{"formula": "a-SiO2 (4.1 F/nm²)", "case": "etch step (*O)SiF3 + H2O(g) → *OH + SiF3(OH)(g) (H2O breaking the last Si-O back bond; once the site has reacted with 2 HF), Si site with initial Si-F bond lengths of 1.56, 1.57 and 1.57 Å and Si-O of 1.60 Å, cleavage of the 1.60 Å bond, 1.45 nm² surface cell", "xc": "transition-state theory on rev-vdW-DF2//r2SCAN+rVV10", "remark": "r2SCAN+rVV10 missed its lab check on barriers; one patch of a glass that a learned potential made; one site of one small amorphous model; the surface is metastable, as it has a lower form", "common logarithm of the rate in s⁻¹ per empty site for crossing the barrier from the gas at 1 Torr and 25 °C": -7.4, "common logarithm of the rate in s⁻¹ per empty site for crossing the barrier from the gas at 1 Torr and 250 °C": -3.5, "common logarithm of the rate in s⁻¹ per empty site for crossing the barrier from the gas at 1 Torr and 600 °C": -1.4, "log10 of the rate constant in s⁻¹ for reaction from the adsorbed state at 25 °C": -5.8, "log10 of the rate constant in s⁻¹ for reaction from the adsorbed state at 250 °C": 1.6, "log10 of the rate constant in s⁻¹ for reaction from the adsorbed state at 600 °C": 5.5}
{"formula": "H-covered Si(111)", "case": "reaction SiH3CH3(g) + H* → SiH2CH3* + H2(g) (exchange with a surface group; the two bonds swap partners) at a surface Si atom, 1.15 nm² cell", "xc": "transition-state theory on r2SCAN+rVV10", "remark": "not checked against measurements", "lg(r/s⁻¹) per free surface site, gas → TS, 1 Torr, 400 °C": -14.1, "lg(r/s⁻¹) per free surface site, gas → TS, 1 Torr, 600 °C": -10.2, "lg(r/s⁻¹) per free surface site, gas → TS, 1 Torr, 800 °C": -7.7, "lg(r/s⁻¹) per free surface site, gas → TS, 1 Torr, 1000 °C": -5.9}
{"formula": "Ge(100)-(2×1), with one H on each dimer atom", "case": "etch step (*Ge)Ge(OH)3 + H2O(g) → *GeH + Ge(OH)4(g) (H2O breaking the last Ge-Ge back bond; once the site has reacted with 2 H2O), 1.28 nm² cell", "xc": "transition-state theory on r2SCAN+rVV10", "remark": "this method missed its lab check on barriers", "common logarithm of the rate in s⁻¹ per empty site for crossing the barrier from the gas at 1 Torr and 25 °C": -18.0, "common logarithm of the rate in s⁻¹ per empty site for crossing the barrier from the gas at 1 Torr and 250 °C": -9.4, "common logarithm of the rate in s⁻¹ per empty site for crossing the barrier from the gas at 1 Torr and 600 °C": -4.8, "log10 of the rate constant in s⁻¹ for reaction from the adsorbed state at 25 °C": -15.3, "log10 of the rate constant in s⁻¹ for reaction from the adsorbed state at 250 °C": -3.7, "log10 of the rate constant in s⁻¹ for reaction from the adsorbed state at 600 °C": 2.4}